Computed values

Rb2BaCu in P-3m1 by DFT (LDA) => formation enthalpy 0.00 eV atom⁻¹
Ag6NiGe2O6 in P-31m by DFT-r2SCAN => formation enthalpy -0.96 eV atom⁻¹
La4Nb4W5O27 in P-3c1 by DFT-r2SCAN => formation enthalpy -2.84 eV atom⁻¹
Fe7Ga12Al12 in Pm-3 by DFT-r2SCAN => formation enthalpy -0.10 eV atom⁻¹
KAgAu in Pmma by r2SCAN+rVV10 => formation enthalpy -0.10 eV atom⁻¹
Li2ThWN4 in Pc by DFT-r2SCAN => formation enthalpy -1.12 eV atom⁻¹
Co2RhS4 in Imma by DFT-r2SCAN => formation enthalpy -0.57 eV atom⁻¹
HfZr2Pd in Cmcm by DFT-PBEsol => formation enthalpy -0.35 eV atom⁻¹